We ran r²SCAN on the (V_O + N_O) complex in zirconium orthosilicate in I4₁/amd (q = +3) (remark: such values missed their lab check) and found that its initial-state O 1s binding-energy shift from the perfect crystal (one atom 1.8 Å from the defect's centre) is 3.25 eV, its initial-state O 1s binding-energy shift from the perfect crystal (one atom 2.6 Å from the defect's centre) is 0.78 eV, its initial-state O 1s binding-energy shift from the perfect crystal (one atom 2.7 Å from the defect's centre) is 0.81 eV, its initial-state Si 2p binding-energy shift from the perfect crystal (one atom 2.9 Å from the defect's centre) is 0.96 eV, its initial-state O 1s binding-energy shift from the perfect crystal (one atom 3.1 Å from the defect's centre) is 1.20 eV and its initial-state O 1s binding-energy shift from the perfect crystal (one atom 3.2 Å from the defect's centre, the lower in value of 2 sorts there) is 0.81 eV.
When the (Zr_Al + C_Al) complex in sapphire (aluminum oxide) (q = +2) is calculated with r²SCAN (remark: such values missed their lab check), the initial-state O 1s binding-energy shift from the perfect crystal (mean over 3 atoms 1.8 Å from the defect's centre) is 0.16 eV, the initial-state O 1s binding-energy shift from the perfect crystal (mean over 3 atoms 2.1 Å from the defect's centre) is 3.25 eV, the initial-state O 1s binding-energy shift from the perfect crystal (mean over 3 atoms 3.3 Å from the defect's centre) is 0.56 eV, the initial-state O 1s binding-energy shift from the perfect crystal (mean over 3 atoms 4.2 Å from the defect's centre) is 0.80 eV and the initial-state O 1s binding-energy shift from the perfect crystal (mean over 2 atoms 4.3 Å from the defect's centre) is 0.95 eV.
We ran r²SCAN on the (Si_Zr + Sc_Zr) complex in baddeleyite (zirconium dioxide) (q = -1) (remark: such values missed their lab check) and found that its initial-state O 1s binding-energy shift from the perfect crystal (one atom 2.9 Å from the defect's centre, the higher in value of 2 sorts there) is 0.25 eV, its initial-state O 1s binding-energy shift from the perfect crystal (one atom 3.0 Å from the defect's centre) is -0.33 eV, its initial-state O 1s binding-energy shift from the perfect crystal (one atom 3.2 Å from the defect's centre) is -0.59 eV, its initial-state O 1s binding-energy shift from the perfect crystal (one atom 3.6 Å from the defect's centre) is -0.29 eV, its initial-state O 1s binding-energy shift from the perfect crystal (one atom 4.0 Å from the defect's centre) is -0.75 eV and its initial-state O 1s binding-energy shift from the perfect crystal (one atom 4.4 Å from the defect's centre) is -0.70 eV.
We ran r²SCAN on the (Si_Y + Ge_Y) complex in cubic yttria (Y site (6 × O, 2.25–2.33 Å), q = -2) (remark: such values missed their lab check) and found that its initial-state O 1s binding-energy shift from the perfect crystal (one atom 1.5 Å from the defect's centre) is -0.20 eV, its initial-state O 1s binding-energy shift from the perfect crystal (one atom 2.0 Å from the defect's centre) is 0.43 eV, its initial-state O 1s binding-energy shift from the perfect crystal (one atom 2.1 Å from the defect's centre) is 0.49 eV, its initial-state O 1s binding-energy shift from the perfect crystal (one atom 3.1 Å from the defect's centre, the lower in value of 2 sorts there) is 0.05 eV, its initial-state O 1s binding-energy shift from the perfect crystal (one atom 3.1 Å from the defect's centre, the higher in value of 2 sorts there) is 0.13 eV and its initial-state O 1s binding-energy shift from the perfect crystal (one atom 3.4 Å from the defect's centre) is -1.10 eV.
When F on O's site next to In on Hf's site in monoclinic HfO2 in P21/c (charge -2, on the O site with 3 Hf at 2.04 to 2.14 Å) is calculated with r²SCAN (remark: such values missed their lab check), the initial-state O 1s binding-energy shift from the perfect crystal (one atom 4.1 Å from the defect's centre, the higher in value of 2 sorts there) is -0.50 eV.
When the (Hᵢ + V_O) complex in zircon-type hafnium orthosilicate (q = -1) is calculated with r²SCAN (remark: such values missed their lab check), the initial-state O 1s binding-energy shift from the perfect crystal (one atom 2.3 Å from the defect's centre, the lower in value of 2 sorts there) is -0.48 eV, the initial-state O 1s binding-energy shift from the perfect crystal (one atom 2.3 Å from the defect's centre, the higher in value of 2 sorts there) is -0.24 eV, the initial-state O 1s binding-energy shift from the perfect crystal (one atom 2.6 Å from the defect's centre) is -0.35 eV, the initial-state O 1s binding-energy shift from the perfect crystal (one atom 2.7 Å from the defect's centre) is -0.42 eV, the initial-state O 1s binding-energy shift from the perfect crystal (one atom 2.8 Å from the defect's centre, the lower in value of 2 sorts there) is -0.62 eV and the initial-state O 1s binding-energy shift from the perfect crystal (one atom 2.8 Å from the defect's centre, the higher in value of 2 sorts there) is -0.11 eV.
When the (Zn_Ga + Hf_Ga) complex in monoclinic gallium(III) oxide (Ga site (6 × O, 1.94–2.07 Å), q = 0) is calculated with r²SCAN (remark: such values missed their lab check), the initial-state O 1s binding-energy shift from the perfect crystal (one atom 1.3 Å from the defect's centre) is 0.00 eV, the initial-state O 1s binding-energy shift from the perfect crystal (one atom 1.6 Å from the defect's centre) is -0.20 eV, the initial-state O 1s binding-energy shift from the perfect crystal (one atom 2.4 Å from the defect's centre) is -0.37 eV, the initial-state O 1s binding-energy shift from the perfect crystal (one atom 2.5 Å from the defect's centre) is -0.29 eV, the initial-state O 1s binding-energy shift from the perfect crystal (one atom 2.6 Å from the defect's centre) is 0.29 eV and the initial-state O 1s binding-energy shift from the perfect crystal (one atom 2.7 Å from the defect's centre) is 0.00 eV.
We ran r²SCAN on the (V_O + F_O) complex in rutile titania (q = +3) (remark: such values missed their lab check) and found that its initial-state O 1s binding-energy shift from the perfect crystal (one atom 3.3 Å from the defect's centre) is -0.01 eV, its initial-state O 1s binding-energy shift from the perfect crystal (one atom 3.4 Å from the defect's centre) is -0.01 eV, its initial-state O 1s binding-energy shift from the perfect crystal (one atom 3.7 Å from the defect's centre, the lower in value of 2 sorts there) is -0.08 eV, its initial-state O 1s binding-energy shift from the perfect crystal (one atom 3.7 Å from the defect's centre, the higher in value of 2 sorts there) is 0.00 eV, its initial-state O 1s binding-energy shift from the perfect crystal (one atom 4.0 Å from the defect's centre) is -0.02 eV and its initial-state O 1s binding-energy shift from the perfect crystal (one atom 4.4 Å from the defect's centre) is 0.46 eV.